First-principles data

Crystal, Symmetry, Case, Method, Remark, Maximum zone-center phonon frequency (no LO-TO splitting) [1/cm]
SrPbV2O8, P-3, -, PET-OMat-S (machine-learned potential), without LO-TO splitting, 940
As1 H1 Sr1, "P2₁/m, No. 11", -, DFT-r2SCAN, without LO-TO splitting, 1997
Cr3 N2, "R3̄m, No. 166", -1.6% uniaxial strain along [1-100], DFT-r2SCAN, without LO-TO splitting, 638
Al1 P1 S4, "I4̄, No. 82", -, r²SCAN+D3(BJ), without LO-TO splitting, 552
Ni2 P2 Zr1, "I4/mmm, No. 139", +0.5% biaxial strain in the (100) plane, DFT-PBEsol, without LO-TO splitting, 433
Pt5Au, P4/mmm, at 10 GPa, DFT-HSE06, without LO-TO splitting, 210
Ag1 Hf2 Pd3, "P4mm, No. 99", -0.5% uniaxial strain along [001], DFT-PBEsol, without LO-TO splitting, 190
Au1 Ti1 Zr2, "P4/mmm, No. 123", +1.6% biaxial strain in the (100) plane, EAM (force field), without LO-TO splitting, 224
Mg1 Pb2 Se5 Zn2, "I4̄m2, No. 119", -, PET-MAD-S 1.6 (machine-learned potential), without LO-TO splitting, 312
Gd3ScO, Pm-3m, -, DFT-PBEsol, not the ground state; without LO-TO splitting, 321
B4 Bi1 P2 Sb1, "P4̄m2, No. 115", -, AM05, without LO-TO splitting, 703
Al1 N3 Sc2, "P2/m, No. 10", -, DFT-PBEsol, without LO-TO splitting, 727
FeSi-type PtAl, -, +0.8% biaxial strain in the (111) plane, DFT-r2SCAN, without LO-TO splitting, 339
Na1 O2 Rb1 Zn1, "I4mm, No. 107", -, DFT-PBEsol, without LO-TO splitting, 765
ordered SrZr₀.₅Ti₀.₅O₃, "C2/m, No. 12", -, SevenNet-0 (machine-learned potential), without LO-TO splitting, 778
InGa3P3Sb, P3m1, -, DFT-PBEsol, without LO-TO splitting, 361